Calculated properties

[transition-state theory on r²SCAN+rVV10] otherwise H-passivated Si(001)-2×1 surface with rebonded SB steps, reaction GeCl4(g) → GeCl3* + Cl* (dissociative adsorption) at two neighbouring rebonded atoms at a step's foot (bare Si and bare Si), 4.73 nm² cell (remark: this method missed its lab check on barriers; a lower path may exist): log10 of the rate coefficient in s⁻¹ for crossing the barrier out of the adsorbed state at 800 °C = 11.8, log10 of the rate coefficient in s⁻¹ for crossing the barrier out of the adsorbed state at 1000 °C = 11.9
[ωB97M-V//ωB97X-D3(BJ)] the gas-phase dissociative electron attachment e⁻ + InH2I → InHI⁻ + H (remark: not checked against measurements): thermodynamic threshold energy at 0 K = 0.58 eV
[RPBE] single Ni adatom on a pseudomorphic monolayer Ni film on Co(0001) (remark: the same calculation in r2SCAN+rVV10 missed its lab check on metal adatoms; the added element's arrangement is assumed): energy of adsorption from the free atom (negative for stable adsorption) = -3.023 eV
[CCSD(T)//ωB97X-D3(BJ)] gas-phase dissociation AlMe(OMe)2 → AlMe(OMe) + OCH3 (remark: not checked against measurements): energy required to break the bond at T = 0 K = 5.01 eV